DFT results

Calculations on La$_2$Rh$_4$Ge$_3$ (No. 64) with r²SCAN yield a free-carrier plasma frequency of 2.52 eV, a r.m.s. Fermi speed of 3.23 ×10⁵ m/s, a ρλ of 27.1 ×10⁻¹⁶ Ω m², a lowest free-carrier plasma energy of 2.03 eV, a ħω_p (max) of 2.87 eV and an electrical resistivity times electron mean free path (ρ·λ) for transport along the best axis of 22.5 ×10⁻¹⁶ Ω m².